Task: estimate the r2SCAN result for cleavage on the (110) plane of tantalum trialuminide [I4/mmm, tetragonal] (D0₂₂, cut across a 1.36 Å interlayer gap, one half ending in Al, the other in Ta and Al) (remark: not checked against measurements).
Answer: relaxed W_sep (1×1 cell, total for the two surfaces) 4.25 J m⁻²

Q: What does RPBE on rescaled r2SCAN geometries give for cleavage on the (11-20) plane of IrAl3 [P63/mmc] (Na3As-type structure, cut between atomic planes 2.13 Å apart, with Ir and Al outermost on both sides) (remark: not checked against measurements)?
A: The relaxed W_sep (1×1 cell, total for the two surfaces) is 2.16 J m⁻², the unrelaxed work of separation (both surfaces combined) is 2.58 J m⁻² and the ideal cleavage strength (rigid separation, estimated at the opening where the r2SCAN stress peaks) is 21.3 GPa.

Task: estimate the RPBE on rescaled r2SCAN geometries result for cleavage through a sheet of Au on Ru sites in the (0001) plane of ruthenium metal [P6_3/mmc, hexagonal] (gold sheet concentration 3.95/nm², equivalent to 1 in every 4 primitive planar cells, neutral supercell, split at an interlayer distance of 2.13 Å) (remark: not checked against measurements).
Answer: relaxed work of separation W_sep (both surfaces combined) 3.83 J m⁻²

Q: What does r2SCAN+rVV10 on r2SCAN geometries give for cleavage on the (11-20) plane of magnesium metal [P6_3/mmc, hexagonal] (split where the atomic layer spacing is 1.59 Å) (remark: not checked against measurements)?
A: The relaxed W_sep (1×1 cell, total for the two surfaces) is 1.84 J m⁻², the unrelaxed work of separation (both surfaces combined) is 1.859 J m⁻² and the ideal cleavage strength (rigid separation, estimated at the opening where the r2SCAN stress peaks) is 8.64 GPa.

Task: estimate the r2SCAN+rVV10 on r2SCAN geometries result for cleavage on the (100) plane of silicon carbide [F-43m, cubic] (cut between planes 1.09 Å apart, Si-terminated on one side and C-terminated on the other, reconstructed in a 4.35 × 4.35 Å cell) (remark: not checked against measurements; may depend on the slab's thickness).
Answer: relaxed cleavage energy (sum over both faces, most stable structure found in r2SCAN) 7.43 J m⁻²

Q: What does RPBE on rescaled r2SCAN geometries give for cleavage on the (101) plane of PtSi [Pnma] (MnP-type structure, axes b < a < c, cut between atomic planes 0.78 Å apart, with Si outermost on both sides) (remark: not checked against measurements; in r2SCAN the structure is unstable, or nearly so, even before it's strained)?
A: The relaxed W_sep (1×1 cell, total for the two surfaces) is 2.17 J m⁻², the unrelaxed work of separation (both surfaces combined) is 2.62 J m⁻² and the ideal cleavage strength (rigid separation, estimated at the opening where the r2SCAN stress peaks) is 24.1 GPa.

Task: estimate the r2SCAN result for cleavage through a sheet of interstitial H in the (111) plane of Ir [Fm-3m] (5.21 H per nm² or 1 per 3 primitive cells of the plane, neutral cell, cut between atomic planes 2.22 Å apart) (remark: not checked against measurements).
Answer: relaxed work of separation W_sep (both surfaces combined) 3.70 J m⁻²

Task: estimate the RPBE on rescaled r2SCAN geometries result for cleavage on the (01-12) plane of scandium [P6_3/mmc, hexagonal] (split where the atomic layer spacing is 1.29 Å) (remark: not checked against measurements).
Answer: relaxed W_sep (1×1 cell, total for the two surfaces) 2.28 J m⁻², unrelaxed work of separation (both surfaces combined) 2.40 J m⁻² and ideal cleavage strength (rigid separation, estimated at the opening where the r2SCAN stress peaks) 9.96 GPa